{"formula": "indium zinc oxide (amorphous, 1 In per 2 Zn)", "case": "O atom (bonded to 2 In and 2 Zn; 3.81 Å from the defect) at interstitial H (charge -1; as H on metal; nearest metals Zn at 1.6 Å, Zn at 1.8 Å, Zn at 2.5 Å, In at 2.9 Å and Zn at 3.3 Å)", "xc": "LAK on r²SCAN geometries", "remark": "such values missed their lab check; a learned potential made the glass; usually not the lowest form at this charge", "¹⁷O C_Q [MHz]": 1.83}
{"formula": "indium gallium oxide (amorphous, 1 In per 2 Ga)", "case": "O atom (bonded to 1 In and 2 Ga; 3.96 Å from the defect) at an O vacancy holding one H (charge +1; as H on metal; the missing O was bonded to 2 In and 2 Ga; nearest metals Ga at 1.9 Å, In at 2.1 Å, In at 2.3 Å, Ga at 2.5 Å and Ga at 3.7 Å)", "xc": "LAK on r²SCAN geometries", "remark": "such values missed their lab check; a learned potential made the glass; the structure isn't a minimum in HSE06", "¹⁷O C_Q [MHz]": 3.91}
{"formula": "amorphous Ga-Zn oxide (Ga:Zn = 1:5)", "case": "O atom (bonded to 4 Zn at 1.87 to 2.13 Å), defect-free, quenched sample 5", "xc": "r2SCAN", "remark": "such values missed their lab check; a learned potential made the glass", "¹⁷O C_Q [MHz]": -1.84, "η (EFG)": 0.41}
{"formula": "gallium zinc oxide (amorphous, 1 Ga per 1 Zn)", "case": "O atom (bonded to 2 Ga and 1 Zn; 2.68 Å from the defect) at an O vacancy holding one H (charge +1; as H on metal; the missing O was bonded to 2 Ga and 2 Zn; nearest metals Ga at 1.8 Å, Ga at 2.1 Å, Zn at 2.4 Å, Zn at 2.4 Å and Zn at 3.5 Å)", "xc": "r2SCAN", "remark": "such values missed their lab check; a learned potential made the glass", "¹⁷O C_Q [MHz]": 5.03, "η (EFG)": 0.73}
{"formula": "a-InGaZnO (In:Ga:Zn = 2:1:2)", "case": "O atom (bonded to 1 In and 2 Ga at 1.86 to 2.08 Å), sample 6, generated by quenching, no defect introduced", "xc": "HSE06 on r²SCAN geometries", "remark": "such values missed their lab check; a learned potential made the glass", "¹⁷O C_Q [MHz]": 5.81}
{"formula": "a-InGaZnO (In:Ga:Zn = 5:1:3)", "case": "O atom (bonded to 3 In and 1 Zn; 3.38 Å from the defect) at an O vacancy (charge 0; the missing O was bonded to 2 In and 2 Zn; nearest metals Zn at 1.6 Å, Zn at 1.7 Å, In at 2.0 Å, In at 2.3 Å and Ga at 3.3 Å)", "xc": "r2SCAN", "remark": "such values missed their lab check; a learned potential made the glass; the structure isn't a minimum in HSE06", "¹⁷O C_Q [MHz]": 1.96, "η (EFG)": 0.82}
{"formula": "indium gallium oxide (amorphous, 1 In per 5 Ga)", "case": "O atom (bonded to 3 Ga; 3.66 Å from the defect) at an O vacancy (charge 0; the missing O was bonded to 3 Ga; nearest metals Ga at 1.4 Å, Ga at 1.6 Å, Ga at 2.8 Å, Ga at 3.2 Å and Ga at 3.4 Å)", "xc": "LAK on r²SCAN geometries", "remark": "such values missed their lab check; a learned potential made the glass", "¹⁷O C_Q [MHz]": 5.61}
{"formula": "indium zinc oxide (amorphous, 2 In per 1 Zn)", "case": "O atom (bonded to 2 In and 2 Zn; 3.28 Å from the defect) at an O vacancy holding one H (charge +1; as H on metal; the missing O was bonded to 4 In; nearest metals In at 1.9 Å, In at 2.4 Å, In at 2.4 Å, In at 2.8 Å and Zn at 3.5 Å)", "xc": "LAK on r²SCAN geometries", "remark": "such values missed their lab check; a learned potential made the glass", "¹⁷O C_Q [MHz]": 1.52}
{"formula": "amorphous In2O3 (a-In2O3)", "case": "O atom (bonded to 3 In; 3.40 Å from the defect) at interstitial H (charge -1; as a hydroxyl; nearest metals In at 2.6 Å, In at 2.7 Å, In at 2.7 Å, In at 2.8 Å and In at 2.9 Å)", "xc": "LAK on r²SCAN geometries", "remark": "such values missed their lab check; a learned potential made the glass; it may ionize in a larger cell; metals trap two of the electrons, and in HSE06 such forms are almost never as stable as charge +1; includes a lasting rearrangement of the glass", "¹⁷O C_Q [MHz]": 3.86}
{"formula": "a-InGaZnO (In:Ga:Zn = 10:1:1)", "case": "O atom (bonded to 4 In; 2.71 Å from the defect) at an O vacancy holding two H (charge 0; as two H on metals; the missing O was bonded to 2 In and 1 Ga; nearest metals In at 1.8 Å, In at 2.1 Å, Ga at 2.9 Å, In at 3.2 Å and In at 3.5 Å)", "xc": "LAK on r²SCAN geometries", "remark": "such values missed their lab check; a learned potential made the glass", "¹⁷O C_Q [MHz]": -2.09}
{"formula": "a-InGaZnO (In:Ga:Zn = 2:3:1)", "case": "O atom (bonded to 2 In and 1 Ga; 2.99 Å from the defect) at an O vacancy holding one H (charge +1; as H on metal; the missing O was bonded to 2 In and 1 Ga; nearest metals Ga at 1.9 Å, In at 1.9 Å, In at 2.5 Å, Ga at 2.9 Å and Zn at 3.0 Å)", "xc": "LAK on r²SCAN geometries", "remark": "such values missed their lab check; a learned potential made the glass", "¹⁷O C_Q [MHz]": 3.75}
{"formula": "amorphous In-Ga-Zn oxide (In:Ga:Zn = 1:3:6)", "case": "O atom (neighbours Ga at 1.87 Å (which has 5 O), Zn at 1.87 Å (4 O), Zn at 2.00 Å (5 O); 3.89 Å from the defect) at an O vacancy holding one H (charge -1; as H on metal; the missing O was bonded to 1 In, 1 Ga and 2 Zn; nearest metals Zn at 1.5 Å, Ga at 1.7 Å, Zn at 2.0 Å, In at 2.6 Å and Ga at 3.5 Å)", "xc": "LAK on r²SCAN geometries", "remark": "such values missed their lab check; a learned potential made the glass; metals trap two of the electrons, and in HSE06 such forms are almost never as stable as charge +1", "¹⁷O C_Q [MHz]": 5.51, "η (EFG)": 0.44}
{"formula": "amorphous In-Ga-Zn oxide (In:Ga:Zn = 5:1:6)", "case": "O atom (bonded to 1 In and 3 Zn; 3.84 Å from the defect) at an O vacancy (charge 0; the missing O was bonded to 1 In, 1 Ga and 2 Zn; nearest metals Ga at 1.4 Å, Zn at 1.6 Å, Zn at 1.7 Å, In at 2.7 Å and Zn at 3.3 Å)", "xc": "r2SCAN", "remark": "such values missed their lab check; a learned potential made the glass", "¹⁷O C_Q [MHz]": 1.99, "η (EFG)": 0.87}
{"formula": "a-InGaZnO (In:Ga:Zn = 3:1:1)", "case": "O atom (bonded to 2 In and 1 Ga; 3.68 Å from the defect) at an O vacancy with one H 3.6 Å away (charge -1; as H on metal; the missing O was bonded to 3 In; the metals nearest to the vacant site are Ga at 1.7 Å, In at 1.7 Å, In at 2.3 Å, In at 3.1 Å and In at 3.1 Å)", "xc": "LAK on r²SCAN geometries", "remark": "such values missed their lab check; a learned potential made the glass; it may ionize in a larger cell; metals trap two of the electrons, and in HSE06 such forms are almost never as stable as charge +1", "¹⁷O C_Q [MHz]": 4.57}
{"formula": "a-InGaZnO (In:Ga:Zn = 1:1:2)", "case": "O atom (bonded to 1 In, 1 Ga and 1 Zn; 3.04 Å from the defect) at interstitial H (charge -1; as a hydroxyl; nearest metals Ga at 2.3 Å, Ga at 2.4 Å, In at 2.8 Å, In at 2.8 Å and Zn at 2.9 Å)", "xc": "HSE06 on r²SCAN geometries", "remark": "such values missed their lab check; a learned potential made the glass; it may ionize in a larger cell; metals trap two of the electrons, and in HSE06 such forms are almost never as stable as charge +1; includes a lasting rearrangement of the glass", "¹⁷O C_Q [MHz]": 5.94}
{"formula": "gallium zinc oxide (amorphous, 2 Ga per 1 Zn)", "case": "O atom (bonded to 2 Ga and 1 Zn at 1.82 to 2.01 Å), sample 4, generated by quenching, no defect introduced", "xc": "HSE06 on r²SCAN geometries", "remark": "such values missed their lab check; a learned potential made the glass", "¹⁷O C_Q [MHz]": 5.39}
{"formula": "amorphous InGaZnO4 (a-InGaZnO4)", "case": "O atom (of a hydroxyl; neighbours Ga at 1.91 Å (which has 4 O), Ga at 2.12 Å (5 O); H at 0.967 Å; 0.97 Å from the defect) at interstitial H (charge -1; as a hydroxyl; nearest metals Ga at 2.6 Å, Ga at 2.7 Å, In at 2.9 Å, Ga at 3.0 Å and Ga at 3.4 Å)", "xc": "HSE06 on r²SCAN geometries", "remark": "such values missed their lab check; a learned potential made the glass; metals trap two of the electrons, and in HSE06 such forms are almost never as stable as charge +1; includes a lasting rearrangement of the glass", "¹⁷O C_Q [MHz]": -6.96, "η (EFG)": 0.68}
{"formula": "amorphous In-Ga-Zn oxide (In:Ga:Zn = 1:4:1)", "case": "O atom (bonded to 1 In and 2 Ga at 1.85 to 2.10 Å), defect-free, quenched sample 6", "xc": "HSE06 on r²SCAN geometries", "remark": "such values missed their lab check; a learned potential made the glass", "¹⁷O C_Q [MHz]": 6.40}
{"formula": "indium zinc oxide (amorphous, 1 In per 5 Zn)", "case": "O atom (bonded to 1 In and 3 Zn; 1.93 Å from the defect) at interstitial H (charge -1; as a hydroxyl; nearest metals Zn at 2.2 Å, Zn at 2.3 Å, Zn at 2.4 Å, Zn at 2.4 Å and Zn at 2.5 Å)", "xc": "r2SCAN", "remark": "such values missed their lab check; a learned potential made the glass; metals trap two of the electrons, and in HSE06 such forms are almost never as stable as charge +1; includes a lasting rearrangement of the glass", "¹⁷O C_Q [MHz]": 1.39, "η (EFG)": 0.40}
{"formula": "amorphous In-Zn oxide (In:Zn = 5:1)", "case": "O atom (bonded to 4 In; 3.54 Å from the defect) at an O vacancy (charge 0; the missing O was bonded to 3 In; nearest metals In at 1.8 Å, In at 1.9 Å, In at 2.4 Å, Zn at 3.0 Å and In at 3.8 Å)", "xc": "LAK on r²SCAN geometries", "remark": "such values missed their lab check; a learned potential made the glass", "¹⁷O C_Q [MHz]": 1.21}
{"formula": "a-InGaZnO (In:Ga:Zn = 1:3:2)", "case": "O atom (bonded to 1 In and 2 Ga; 2.98 Å from the defect) at an O vacancy with one H 3.9 Å away (charge -1; as H on metal; the missing O was bonded to 1 Ga and 3 Zn; the metals nearest to the vacant site are Ga at 1.6 Å, Zn at 1.6 Å, Ga at 2.0 Å, Ga at 3.2 Å and Ga at 3.3 Å)", "xc": "r2SCAN", "remark": "such values missed their lab check; a learned potential made the glass; it may ionize in a larger cell; metals trap two of the electrons, and in HSE06 such forms are almost never as stable as charge +1", "¹⁷O C_Q [MHz]": 5.04, "η (EFG)": 0.73}
{"formula": "indium gallium oxide (amorphous, 1 In per 1 Ga)", "case": "O atom (bonded to 3 In and 1 Ga at 1.88 to 2.28 Å), sample 5, generated by quenching, no defect introduced", "xc": "r2SCAN", "remark": "such values missed their lab check; a learned potential made the glass; the sign means little, as η is near 1", "¹⁷O C_Q [MHz]": -2.95, "η (EFG)": 0.98}
{"formula": "indium zinc oxide (amorphous, 1 In per 3 Zn)", "case": "O atom (bonded to 4 Zn; 2.80 Å from the defect) at an O vacancy holding one H (charge +1; as H on metal; the missing O was bonded to 1 In and 3 Zn; nearest metals Zn at 1.8 Å, Zn at 2.0 Å, In at 2.4 Å, Zn at 2.5 Å and Zn at 3.0 Å)", "xc": "r2SCAN", "remark": "such values missed their lab check; a learned potential made the glass; the sign means little, as η is near 1", "¹⁷O C_Q [MHz]": -1.39, "η (EFG)": 0.96}
{"formula": "indium gallium oxide (amorphous, 3 In per 1 Ga)", "case": "O atom (bonded to 4 In; 3.56 Å from the defect) (the higher in coupling of 2 such) at an O vacancy (charge 0; the missing O was bonded to 2 In and 1 Ga; nearest metals In at 1.9 Å, In at 2.1 Å, Ga at 2.1 Å, In at 3.4 Å and In at 3.5 Å)", "xc": "LAK on r²SCAN geometries", "remark": "such values missed their lab check; a learned potential made the glass; it may ionize in a larger cell", "¹⁷O C_Q [MHz]": -1.47}
{"formula": "amorphous Ga-Zn oxide (Ga:Zn = 5:1)", "case": "O atom (bonded to 2 Ga and 1 Zn; 2.97 Å from the defect) at an O vacancy (charge 0; the missing O was bonded to 3 Ga; nearest metals Ga at 1.6 Å, Ga at 1.7 Å, Ga at 2.3 Å, Ga at 3.2 Å and Ga at 3.3 Å)", "xc": "r2SCAN", "remark": "such values missed their lab check; a learned potential made the glass; includes a lasting rearrangement of the glass", "¹⁷O C_Q [MHz]": 5.02, "η (EFG)": 0.53}
{"formula": "a-InGaZnO (In:Ga:Zn = 4:1:1)", "case": "O atom (bonded to 3 In and 1 Ga; 2.53 Å from the defect) at an O vacancy (charge +2; the missing O was bonded to 2 In, 1 Ga and 1 Zn; nearest metals Zn at 2.2 Å, Ga at 2.3 Å, In at 2.5 Å, In at 2.5 Å and Ga at 3.2 Å)", "xc": "HSE06 on r²SCAN geometries", "remark": "such values missed their lab check; a learned potential made the glass; includes a lasting rearrangement of the glass", "¹⁷O C_Q [MHz]": 2.73}
{"formula": "a-InGaZnO (In:Ga:Zn = 3:1:2)", "case": "O atom (bonded to 2 In, 1 Ga and 1 Zn; 3.37 Å from the defect) at interstitial H (charge -1; as a hydroxyl; nearest metals Ga at 2.6 Å, In at 2.7 Å, In at 2.7 Å, Zn at 2.8 Å and Zn at 2.8 Å)", "xc": "r2SCAN", "remark": "such values missed their lab check; a learned potential made the glass; metals trap two of the electrons, and in HSE06 such forms are almost never as stable as charge +1; includes a lasting rearrangement of the glass", "¹⁷O C_Q [MHz]": 2.06, "η (EFG)": 0.79}
{"formula": "amorphous In-Ga-Zn oxide (In:Ga:Zn = 2:1:3)", "case": "O atom (bonded to 1 In and 3 Zn; 3.21 Å from the defect) at an O vacancy holding one H (charge +1; as H on metal; the missing O was bonded to 2 In and 2 Zn; nearest metals Zn at 2.0 Å, In at 2.1 Å, In at 2.4 Å, Zn at 2.5 Å and Zn at 3.5 Å)", "xc": "LAK on r²SCAN geometries", "remark": "such values missed their lab check; a learned potential made the glass", "¹⁷O C_Q [MHz]": 1.75}
{"formula": "gallium zinc oxide (amorphous, 1 Ga per 2 Zn)", "case": "O atom (neighbours Zn at 1.94 Å (which has 3 O), Ga at 1.95 Å (4 O), Zn at 2.02 Å (4 O), Zn at 2.14 Å (5 O); 3.47 Å from the defect) at an O vacancy (charge +2; the missing O was bonded to 1 Ga and 3 Zn; nearest metals Zn at 2.3 Å, Zn at 2.4 Å, Zn at 2.7 Å, Ga at 3.0 Å and Ga at 3.5 Å)", "xc": "HSE06 on r²SCAN geometries", "remark": "such values missed their lab check; a learned potential made the glass", "¹⁷O C_Q [MHz]": 3.40, "η (EFG)": 0.24}
{"formula": "indium gallium oxide (amorphous, 2 In per 1 Ga)", "case": "O atom (bonded to 2 In and 2 Ga at 2.11 to 2.21 Å), sample 6, generated by quenching, no defect introduced", "xc": "r2SCAN", "remark": "such values missed their lab check; a learned potential made the glass", "¹⁷O C_Q [MHz]": -2.77, "η (EFG)": 0.83}
{"formula": "a-InGaZnO (In:Ga:Zn = 1:2:1)", "case": "O atom (bonded to 1 In, 2 Ga and 1 Zn; 3.21 Å from the defect) at interstitial H (charge -1; as a hydroxyl; nearest metals Ga at 2.4 Å, Zn at 2.6 Å, In at 3.0 Å, Ga at 3.1 Å and Ga at 3.5 Å)", "xc": "LAK on r²SCAN geometries", "remark": "such values missed their lab check; a learned potential made the glass; it may ionize in a larger cell; metals trap two of the electrons, and in HSE06 such forms are almost never as stable as charge +1", "¹⁷O C_Q [MHz]": 4.35}
{"formula": "indium zinc oxide (amorphous, 1 In per 1 Zn)", "case": "O atom (bonded to 4 In and 1 Zn; to 3 In and 1 Zn without the defect; 3.89 Å from the defect) at an O vacancy with one H 2.2 Å away (charge -1; as H on metal; the missing O was bonded to 2 In and 1 Zn; the metals nearest to the vacant site are In at 1.6 Å, In at 1.8 Å, Zn at 2.3 Å, In at 3.2 Å and In at 3.3 Å)", "xc": "LAK on r²SCAN geometries", "remark": "such values missed their lab check; a learned potential made the glass; the structure isn't a minimum in HSE06; it may ionize in a larger cell; metals trap two of the electrons, and in HSE06 such forms are almost never as stable as charge +1; the sign means little, as η is near 1", "¹⁷O C_Q [MHz]": -1.41}